DFT results

tetragonal Co2CuSn (No. 123) was studied in rVV10, where its computed energy band gap equals 0.00 eV. trigonal Mg3Hg2ZnTe6 (No. 156) was studied in PET-MAD-S 1.6 (machine-learned potential), where its formation energy equals -0.70 eV per atom. tetragonal TaRhCoZn (No. 119) (at 10 GPa) was studied in HSE06, where its lowest zone-center optical phonon frequency (negative if imaginary) equals 158.8 cm⁻¹. tetragonal ZrSc7Sb4 (No. 121) was studied in SOGGA, where its electronic DOS in a window of about ±0.4 eV centered on the Fermi energy equals 0.839 states/eV per atom. Within LDA, orthorhombic LaNiAl2 (No. 63) is found to have a cell volume per atom of 18.8 Å3/atom. rhombohedral La2Ge2Se (No. 166) (at 4 GPa) was studied in r²SCAN+SOC, where its electronic DOS in a window of about ±0.2 eV centered on the Fermi energy equals 0.330 states/eV per atom. tetragonal BaMg2AgSi (No. 107) was studied in SOGGA, where its formation energy equals -0.29 eV per atom. Within r²SCAN, TiV3C4 (Pm-3m) is found to have a compression modulus of 304 GPa.